Calculated properties

formula & space group & theory & result \\
\hline
KTl2WCl8 & P2/m & r2SCAN+U+rVV10 & electric field gradient V_zz at W 12.6 ×10²¹ V/m²; η_Q(W) 0.07 \\
CdFe2I2Br6 & P-3, no. 147 & r2SCAN+U+rVV10 & electric field gradient V_zz at Cd -0.177 ×10²¹ V/m²; η_Q(Cd) 0.00; electric field gradient V_zz at Fe -4.44 ×10²¹ V/m²; η_Q(Fe) 0.00; electric field gradient V_zz at I 22.5 ×10²¹ V/m²; η_Q(I) 0.00 \\
Ag2CuS2 & Immm, no. 71 & r2SCAN & electric field gradient V_zz at S -4.56 ×10²¹ V/m²; η_Q(S) 0.84; magnitude of the S quadrupole coupling constant 7.65 MHz; highest zero-field quadrupole resonance frequency of the S nuclei 4.25 MHz \\
Y2AgGa2 & C2/m, no. 12 & r2SCAN & electric field gradient V_zz at Ag 7.42 ×10²¹ V/m²; η_Q(Ag) 0.10 \\
Rb3Ce2ZrS6 & C2/m, no. 12 & r2SCAN+rVV10 & electric field gradient V_zz at Zr -4.75 ×10²¹ V/m²; η_Q(Zr) 0.01; magnitude of the Zr quadrupole coupling constant 20.2 MHz; highest zero-field quadrupole resonance frequency of the Zr nuclei 6.07 MHz \\
La11Ni4In9 & Cmmm & r2SCAN & electric field gradient V_zz at Ni 7.95 ×10²¹ V/m²; η_Q(Ni) 0.61; magnitude of the Ni quadrupole coupling constant 31.1 MHz; highest zero-field quadrupole resonance frequency of the Ni nuclei 16.5 MHz \\
Y2Ag4Al3 & Fmmm, no. 69 & r2SCAN & electric field gradient V_zz at Y 1.06 ×10²¹ V/m²; η_Q(Y) 0.87; electric field gradient V_zz at Ag 4.01 ×10²¹ V/m²; η_Q(Ag) 0.42 \\
MgP2 & Pna21, no. 33 & r2SCAN & electric field gradient V_zz at Mg -0.72 ×10²¹ V/m²; η_Q(Mg) 0.54; magnitude of the Mg quadrupole coupling constant 3.45 MHz; highest zero-field quadrupole resonance frequency of the Mg nuclei 0.984 MHz \\
Nd4GaSbS9 & Aea2, no. 41 & r2SCAN & electric field gradient V_zz at Ga -2.05 ×10²¹ V/m²; η_Q(Ga) 0.82; magnitude of the Ga quadrupole coupling constant 8.47 MHz; highest zero-field quadrupole resonance frequency of the Ga nuclei 4.68 MHz; electric field gradient V_zz at Sb -26.1 ×10²¹ V/m²; η_Q(Sb) 0.68 \\
C9H10AgNO3 & P21, no. 4 & r2SCAN+rVV10 & electric field gradient V_zz at Ag -21.7 ×10²¹ V/m²; η_Q(Ag) 0.29; electric field gradient V_zz at N -5.78 ×10²¹ V/m²; η_Q(N) 0.44; magnitude of the N quadrupole coupling constant 2.86 MHz; highest zero-field quadrupole resonance frequency of the N nuclei 2.46 MHz \\
AgGaAl4S8 & P-42m, no. 111 & r2SCAN & electric field gradient V_zz at Ag -6.28 ×10²¹ V/m²; η_Q(Ag) 0.00; electric field gradient V_zz at Ga -0.94 ×10²¹ V/m²; η_Q(Ga) 0.00; magnitude of the Ga quadrupole coupling constant 3.88 MHz; highest zero-field quadrupole resonance frequency of the Ga nuclei 1.94 MHz \\
GdMgB5O10 & P21/c, no. 14 & r2SCAN & electric field gradient V_zz at Gd -21.5 ×10²¹ V/m²; η_Q(Gd) 0.43; magnitude of the Gd quadrupole coupling constant 660 MHz; highest zero-field quadrupole resonance frequency of the Gd nuclei 340 MHz; electric field gradient V_zz at Mg 1.69 ×10²¹ V/m²; η_Q(Mg) 0.38 \\